Calculated properties

Calculations on NbTi2MoB4 (space group Amm2) with r2SCAN yield a density ρ of 6.414 g/cm^3, an avg. NN distance r$_{NN}$ of 2.090 Å, a lattice constant a of 6.179 Å, a unit-cell parameter b of 3.215 Å, a c of 8.545 Å and an average distance from the Ti site to its 7 nearest neighbors of 2.383 Å.